DFT results

We ran HISS on the (110) cubic Co3Al surface in Fm-3m (7.9-Å-thick slab) and found that its calculated energy band gap is 0.00 eV. When the (100) tetragonal Pd5Ag4 surface in I4/mmm (4.2-Å-thick slab) is calculated with DFT (PBEsol), the calculated energy band gap is 0.00 eV. When the (010) surface of Ag2SiTe3 in Cc (19.9 Å film) is calculated with HISS+SOC, the calculated energy band gap is 1.17 eV. When the (100) surface of RbKCaH4 in I4mm (6.6 Å film) is calculated with HSE12s, the calculated energy band gap is 3.83 eV. When the (010) orthorhombic Ru2Si surface in Pnma (8.0-Å-thick slab) is calculated with hybrid DFT (HSE06), the calculated energy band gap is 0.00 eV. We ran hybrid DFT (HSE06) on a (110)-oriented surface of cubic cadmium polonide (CdPo) in F-43m (7.1-Å-thick slab) and found that its calculated energy band gap is 1.53 eV. We ran hybrid DFT (HSE06) on the (010) surface of MnFeB2 in Amm2 (4.3 Å film) and found that its calculated energy band gap is 0.00 eV. When orthorhombic WAg in Cmme is calculated with hybrid DFT (HSE06), the calculated energy band gap is 0.00 eV. We ran DFT (r2SCAN) on monoclinic Sn2Si5C in Pm and found that its calculated energy band gap is 0.00 eV. When Li6Be3SiGe2 in Imm2 is calculated with DFT (PBEsol), the calculated energy band gap is 0.19 eV. We ran hybrid DFT (HSE06) on orthorhombic Ca2IrPtSn4 in Amm2 and found that its calculated energy band gap is 0.00 eV. We ran LDA (VWN) on the (001) surface of W2Mo in Cmcm (6.7 Å film) and found that its calculated energy band gap is 0.00 eV. We ran hybrid DFT (HSE06) on InGa3Al2AsSb5 in P1 and found that its calculated energy band gap is 0.93 eV. When orthorhombic platinum diboride (PtB2) in Pmmn is calculated with vdW-DF2, the calculated energy band gap is 0.00 eV. When the (010) surface of WMoGe2Si2 in Amm2 (4.6 Å film) is calculated with DFT (LDA), the calculated energy band gap is 0.00 eV. When a (100)-oriented slab of PdAuAg (film thickness ~9 Å, plane indexed on the ordered lattice, Mg replacing the outermost Ag atoms) is calculated with DFT (PBEsol), the calculated energy band gap is 0.00 eV. We ran sX-LDA on tetragonal RbKMgH4 in I4mm and found that its calculated energy band gap is 3.68 eV. When the (10-10) trigonal Co2AlSi2 surface in P-3m1 (6.7-Å-thick slab) is calculated with hybrid DFT (HSE06), the calculated energy band gap is 0.00 eV. We ran hybrid DFT (HSE06) on tetragonal Cs2MgI4 in I4/mmm and found that its calculated energy band gap is 3.57 eV. When the (11-20) hexagonal ZrAuIn surface in P63mc (6.9-Å-thick slab) is calculated with hybrid DFT (HSE06), the calculated energy band gap is 0.00 eV. When tetragonal HfZrTi6Mn4 in I4/mmm is calculated with BEEF-vdW, the calculated energy band gap is 0.00 eV. We ran TASK on a freestanding sheet of monoclinic B7N4P3 in Cm (2-layer) and found that its calculated energy band gap is 1.20 eV. When the (11-20) rhombohedral YNi4GaAl2 surface in R-3m (4.0-Å-thick slab) is calculated with hybrid DFT (HSE06), the calculated energy band gap is 0.00 eV. We ran HISS on the (11-20) rhombohedral Cs2K2HgSb2 surface in R-3m (9.1-Å-thick slab) and found that its calculated energy band gap is 1.04 eV. We ran rVV10 on the (100) tetragonal LaRhPdP2 surface in P4/nmm (6.3-Å-thick slab) and found that its calculated energy band gap is 0.00 eV. We ran PBEsol+DMFT on the (110) tetragonal Sc3Co2Pd surface in P4/mmm (4.4-Å-thick slab) and found that its calculated energy band gap is 0.00 eV. When the (010) monoclinic Ba2SrIn2As4 surface in C2/m (8.7-Å-thick slab) is calculated with hybrid DFT (HSE06), the calculated energy band gap is 0.19 eV. We ran hybrid DFT (HSE06) on the (010) monoclinic Ba7Sb4O surface in C2/m (8.5-Å-thick slab) and found that its calculated energy band gap is 0.96 eV. When monoclinic Mg3Hf2ZrN6 in C2/m is calculated with DFT (r2SCAN), the calculated energy band gap is 1.56 eV. We ran HSE12s on the (100) surface of Fe2Ni5 in C2/c (10.9 Å film) and found that its calculated energy band gap is 0.00 eV. When the (11-20) rhombohedral Sc2SiS surface in R-3m (7.4-Å-thick slab) is calculated with r²SCAN+rVV10, the calculated energy band gap is 0.00 eV. We ran hybrid DFT (HSE06) on the (100) surface of Ti2VC3 in I4/mmm (9.0 Å film) and found that its calculated energy band gap is 0.00 eV.